Computed values

formula & space group & method & remark & result \\
\hline
InSSb & No. 12 & r²SCAN and r²SCAN+rVV10 & - & ε$_{inf}$ 8.23; ionic dielectric constant ε$_{ion}$ 2.89; RI 2.87; optical birefringence 0.499; reflectivity below the band gap 0.233; electronic polarizability volume 14.9 Å³ per formula unit \\
Li4Be3(PO4)3Cl & P-43n & HSE06 & - & ε$_{inf}$ 2.38; RI 1.54; optical birefringence 0.000; reflectivity below the band gap 0.045; electronic polarizability volume 19.3 Å³ per formula unit \\
As$_{2}$Ca$_{2}$Cd & No. 36 & HSE06 & - & ε$_{inf}$ 8.89; RI 2.98; optical birefringence 0.078; reflectivity below the band gap 0.248; electronic polarizability volume 21.7 Å³ per formula unit \\
Ba$_{3}$Cu$_{3}$O$_{12}$Sc$_{4}$ & No. 140 & HSE06 & - & ε$_{inf}$ 4.22; RI 2.06; optical birefringence 0.020; reflectivity below the band gap 0.119; electronic polarizability volume 36.8 Å³ per formula unit \\
CdSb2O6 & P-31m & HSE06 & - & ε$_{inf}$ 3.65; RI 1.91; optical birefringence 0.153; reflectivity below the band gap 0.098; electronic polarizability volume 12.9 Å³ per formula unit \\
Ca$_{2}$InMoO$_{6}$ & No. 14 & HSE06 & - & ε$_{inf}$ 4.47; RI 2.11; optical birefringence 0.044; reflectivity below the band gap 0.128; electronic polarizability volume 15.8 Å³ per formula unit \\
lithium hexafluorohafnate (Li$_{2}$HfF$_{6}$) & No. 162 & r2SCAN & - & ε$_{inf}$ 2.23; ionic dielectric constant ε$_{ion}$ 6.29; RI 1.49; optical birefringence 0.007; reflectivity below the band gap 0.039; electronic polarizability volume 6.78 Å³ per formula unit \\
MgTe$_{2}$Zn & No. 31 & r²SCAN and r²SCAN+rVV10 & - & ε$_{inf}$ 6.21; ionic dielectric constant ε$_{ion}$ 2.45; RI 2.49; optical birefringence 0.050; reflectivity below the band gap 0.183; electronic polarizability volume 18.6 Å³ per formula unit \\
BaO$_{13}$S$_{4}$ & No. 15 & r2SCAN & - & ε$_{inf}$ 2.43; ionic dielectric constant ε$_{ion}$ 3.95; RI 1.56; optical birefringence 0.045; reflectivity below the band gap 0.048; electronic polarizability volume 20.3 Å³ per formula unit \\
Ba$_{4}$O$_{12}$Ti$_{3}$Zr & No. 107 & r2SCAN & has imaginary modes & ε$_{inf}$ 5.28; RI 2.30; optical birefringence 0.084; reflectivity below the band gap 0.155; electronic polarizability volume 37.5 Å³ per formula unit; highest longitudinal-optic (LO) polar mode frequency 769 cm-1 \\
O$_{5}$TeZn$_{2}$ & No. 15 & r2SCAN & - & ε$_{inf}$ 4.16; ionic dielectric constant ε$_{ion}$ 10.7; RI 2.04; optical birefringence 0.052; reflectivity below the band gap 0.117; electronic polarizability volume 10.9 Å³ per formula unit \\
GeP$_{4}$SnZn$_{2}$ & No. 82 & r2SCAN & - & ε$_{inf}$ 10.6; ionic dielectric constant ε$_{ion}$ 2.01; RI 3.25; optical birefringence 0.023; reflectivity below the band gap 0.280; electronic polarizability volume 30.9 Å³ per formula unit \\